Computed values

According to DFT (r2SCAN), the (110) surface of Ta4Rh5Sb5 (I-4) (ending in half a plane of Sb over Rh) has an average surface energy of 1.60 J/m² and a half the trace of the mean surface stress tensor (tensile positive) of 1.6 N/m.
At the DFT (r2SCAN) level, the (001) surface of CaAuSn (Imm2) (ending in half a plane of Ca over 2 Au and, on the other side, ending in half a plane of Ca over Ca and 2 Sn) shows an average surface energy of 0.97 J/m² and a half the trace of the mean surface stress tensor (tensile positive) of -0.3 N/m.
At the DFT (r2SCAN) level, a (101) slab of Ti₃Te (I4̄, tetragonal) (outermost layer Te, subsurface Ti and, on the other side, outermost layer Te, subsurface Ti and Ti) shows an average surface energy of 1.20 J/m² and a half the trace of the mean surface stress tensor (tensile positive) of 1.9 N/m.
According to r2SCAN+rVV10, a (100) slab of Bi₄InS₇ (Cm, monoclinic) (outermost layer half a layer of Bi, subsurface S and, on the other side, outermost layer half a layer of Bi, subsurface S and S) has an average surface energy of 0.32 J/m² and a half the trace of the mean surface stress tensor (tensile positive) of 0.7 N/m.
At the DFT (r2SCAN) level, the (101) surface of Nb3Au2 (I4/mmm) (ending in Au over Nb and Au and, on the other side, ending in Nb over Nb) shows an average surface energy of 2.15 J/m² and a half the trace of the mean surface stress tensor (tensile positive) of 1.5 N/m.
According to r2SCAN+rVV10, a (101̄0) slab of MgHgSe₂ (P3m1, trigonal) (outermost layer MgSe, subsurface HgSe and, on the other side, outermost layer HgSe, subsurface MgSe) has an average surface energy of 0.41 J/m² and a half the trace of the mean surface stress tensor (tensile positive) of 0.2 N/m.
According to DFT (r2SCAN), a (111) slab of Co₁₃Ga₃ (Amm2, orthorhombic) (outermost layer Co₇Ga, subsurface Co₆Ga₂ and, on the other side, outermost layer Co₆Ga₂, subsurface Co₇Ga) has an average surface energy of 1.93 J/m² and a half the trace of the mean surface stress tensor (tensile positive) of 3.5 N/m.
According to DFT (r2SCAN), the (10-10) surface of Hf3Cu4Si2 (P-62m) (ending in half a plane of Cu over Si and, on the other side, ending in half a plane of Cu over HfCu2) has an average surface energy of 2.30 J/m² and a half the trace of the mean surface stress tensor (tensile positive) of 1.8 N/m.
At the DFT (r2SCAN) level, a (100) slab of Mn₄Al₁₃Si₄ (F4̄3m, cubic) (outermost layer half a layer of Al, subsurface 5 Al, Al, 2 Si, 2 Mn and Al and, on the other side, outermost layer half a layer of Al, subsurface 2 Si, 2 Mn and Al) shows an average surface energy of 1.45 J/m² and a half the trace of the mean surface stress tensor (tensile positive) of 1.3 N/m.
According to DFT (r2SCAN), a (110) slab of MgCdSi₂P₄ (I4̄, tetragonal) (outermost layer P, subsurface CdSi and, on the other side, outermost layer P, subsurface MgSi) has an average surface energy of 0.86 J/m², an unoccupied surface-state depth (Ec − Ess) of 0.37 eV and a half the trace of the mean surface stress tensor (tensile positive) of 0.9 N/m.
According to r2SCAN+rVV10, a (0001) slab of 6R-TaS₂ (outermost layer S, subsurface Ta, S and S and, on the other side, outermost layer S, subsurface Ta, S, S, Ta and S) has an average surface energy of 0.21 J/m², an E_cleav of 26.5 meV Å⁻² and a half the trace of the mean surface stress tensor (tensile positive) of -0.1 N/m.
According to DFT (r2SCAN), a (111̄) slab of Cu₂HgSnSe₃S (Cm, monoclinic) (outermost layer half a layer of Hg, subsurface S and, on the other side, outermost layer half a layer of Hg, subsurface Se) has an average surface energy of 0.39 J/m² and a half the trace of the mean surface stress tensor (tensile positive) of -0.2 N/m.
At the DFT (r2SCAN) level, the (101) surface of YTiGe (P4/nmm) (ending in Y over Y and, on the other side, ending in Ti over 2 Ge) shows an average surface energy of 1.70 J/m² and a half the trace of the mean surface stress tensor (tensile positive) of 0.6 N/m.
At the DFT (r2SCAN) level, a (110) slab of ScTi₂Ga₄ (I4/mmm, tetragonal) (outermost layer Ga, subsurface 2 Ti and, on the other side, outermost layer ScGa₂, subsurface Ga) shows an average surface energy of 1.61 J/m² and a half the trace of the mean surface stress tensor (tensile positive) of 2.1 N/m.
According to r2SCAN+rVV10, a (110) slab of MgCd₂ZnTe₄ (I4̄, tetragonal) (outermost layer Te, subsurface MgCd and, on the other side, outermost layer CdZnTe₂, subsurface Te) has an average surface energy of 0.41 J/m² and a half the trace of the mean surface stress tensor (tensile positive) of 0.3 N/m.
According to DFT (r2SCAN), a (112̄0) slab of Fe₂Si (P6̄2m, hexagonal) (outermost layer Fe, subsurface 2 Fe and, on the other side, outermost layer 2 Fe, subsurface 3 Si) has an average surface energy of 2.30 J/m² and a half the trace of the mean surface stress tensor (tensile positive) of 0.7 N/m.
At the DFT (r2SCAN) level, a (111) slab of NiGaCr₄Se₈ (F4̄3m, cubic) (outermost layer Ga, subsurface 4 Se and, on the other side, outermost layer Cr, subsurface Ni) shows an average surface energy of 0.65 J/m² and a half the trace of the mean surface stress tensor (tensile positive) of -0.2 N/m.
At the DFT (r2SCAN) level, the (210) surface of V8N (P42/mnm) (ending in V (out of 3 V) over V, N and 3 V and, on the other side, ending in V over 2 V (out of 3 V) and 2 V) shows an average surface energy of 2.89 J/m² and a half the trace of the mean surface stress tensor (tensile positive) of 2.9 N/m.
At the DFT (r2SCAN) level, a (100) slab of Mg₅Zn (P4/mmm, tetragonal) (outermost layer Mg₂Zn, subsurface 3 Mg and, on the other side, outermost layer 3 Mg, subsurface Mg₂Zn) shows an average surface energy of 0.86 J/m² and a half the trace of the mean surface stress tensor (tensile positive) of 0.9 N/m.
At the DFT (r2SCAN) level, the (001) surface of Be2Ge2AsP3 (C2) (ending in half a plane of As over Be) shows an average surface energy of 1.17 J/m², an unoccupied surface-state depth (Ec − Ess) of 0.43 eV and a half the trace of the mean surface stress tensor (tensile positive) of 2.9 N/m.
At the DFT (r2SCAN) level, the (0001) surface of Sr3Al2NbO9 (P-3m1) (ending in half a plane of Nb over SrO3) shows an average surface energy of 1.72 J/m² and a half the trace of the mean surface stress tensor (tensile positive) of 0.3 N/m.
According to r2SCAN+rVV10, the (111) surface of Ag2CdSnSeS3 (Cm) (ending in S over Sn and, on the other side, ending in Ag over S) has an average surface energy of 0.53 J/m² and a half the trace of the mean surface stress tensor (tensile positive) of 0.4 N/m.
At the DFT (r2SCAN) level, a (110) slab of GeSiS₄ (I4̄, tetragonal) (outermost layer Ge, subsurface S and, on the other side, outermost layer S, subsurface SiS₂) shows an average surface energy of 0.60 J/m², a position of filled surface states above the valence band edge of 1.08 eV, an unoccupied surface-state depth (Ec − Ess) of 0.35 eV and a half the trace of the mean surface stress tensor (tensile positive) of 0.1 N/m.
At the DFT (r2SCAN) level, a (0001) slab of Sr₂CuZnO₂Se₂ (P3m1, trigonal) (outermost layer Sr, subsurface O and, on the other side, outermost layer Se, subsurface Zn) shows an average surface energy of 0.81 J/m² and a half the trace of the mean surface stress tensor (tensile positive) of -0.2 N/m.